With PBEsol (partly with r2SCAN force constants) + T-matrix and Boltzmann transport, we obtain for Ni_{Ga} in α-Ga2O3 in R-3c (1 × 10^20 defects per cm^3, each with charge -1 and 2 unpaired electrons, no scattering by free carriers, mean over crystal directions) (remark: the same calculation in r2SCAN missed its lab check on dopants that give free carriers; the defect's scattering is probably a little low; leaves out scattering by the defect's spin or reorientation) a phonon thermal conductivity at 200 K of 25.4 W/m-K, a phonon thermal conductivity at 400 K of 10.7 W/m-K and a phonon thermal conductivity at 600 K of 6.99 W/m-K.

With r2SCAN + T-matrix and Boltzmann transport, we obtain for Co_{Hf} in monoclinic HfO2 in P21/c (1 × 10^20 defects per cm^3, each with charge -2 and 3 unpaired electrons, no scattering by free carriers, mean over crystal directions) (remark: this method missed its lab check on dopants that give free carriers; the defect's scattering is probably a little low; leaves out scattering by the defect's spin or reorientation; the host's anharmonic force constants fit less well than usual) a phonon thermal conductivity at 200 K of 16.8 W/m-K, a phonon thermal conductivity at 400 K of 8.54 W/m-K and a phonon thermal conductivity at 600 K of 5.91 W/m-K.

With r2SCAN + T-matrix and Boltzmann transport, we obtain for B_{In} in bixbyite In2O3 in Ia-3 (In site with C2 symmetry, +2 charge state, B off-center, free-carrier scattering neglected, defect concentration 1×10²⁰ cm⁻³) (remark: this method missed its lab check on dopants that give free carriers; the defect's scattering is probably a little low) a phonon thermal conductivity at 200 K of 14.3 W/m-K, a phonon thermal conductivity at 400 K of 7.56 W/m-K and a phonon thermal conductivity at 600 K of 5.40 W/m-K.

Calculations on an Er substitutional in cubic diamond (carbon) ([defect] = 1×10²⁰ cm⁻³, q = +1, ignoring scattering from mobile carriers) with r2SCAN + T-matrix and Boltzmann transport (remark: this method missed its lab check on dopants that give free carriers; may not be converged in the phonon mesh; rough, as its electronic state depends on the k-points; its structure depends on the supercell's size) yield a phonon thermal conductivity at 200 K of 312 W/m-K, a phonon thermal conductivity at 400 K of 302 W/m-K and a phonon thermal conductivity at 600 K of 297 W/m-K.

Calculations on Hf_{In} in InN (+1 charge state, 1 × 10²⁰ defects per cm³, excluding scattering by free carriers, isotropic average) with r2SCAN + T-matrix and Boltzmann transport (remark: this method missed its lab check on dopants that give free carriers; the defect's scattering is probably a little low) yield a phonon thermal conductivity at 200 K of 144 W/m-K, a phonon thermal conductivity at 400 K of 68.2 W/m-K and a phonon thermal conductivity at 600 K of 43.1 W/m-K.

With PBEsol (partly with r2SCAN force constants) + T-matrix and Boltzmann transport, we obtain for interstitial As in wurtzite BeO in P63mc (charge +3, no free-carrier scattering, 1e20 defects/cm³, averaged over directions) (remark: the same calculation in r2SCAN missed its lab check on dopants that give free carriers; the defect's scattering is probably a little low) a phonon thermal conductivity at 200 K of 123 W/m-K, a phonon thermal conductivity at 400 K of 84.9 W/m-K and a phonon thermal conductivity at 600 K of 68.1 W/m-K.

Calculations on W_{Si} in 3C-SiC in F-43m (net charge +1, 1 unpaired e⁻, 1E20 defects/cc, free-carrier scattering omitted) with r2SCAN + T-matrix and Boltzmann transport (remark: this method missed its lab check on dopants that give free carriers; the defect's scattering is probably a little low; leaves out scattering by the defect's spin or reorientation; the force constants are rough) yield a phonon thermal conductivity at 200 K of 179 W/m-K, a phonon thermal conductivity at 400 K of 128 W/m-K and a phonon thermal conductivity at 600 K of 98.5 W/m-K.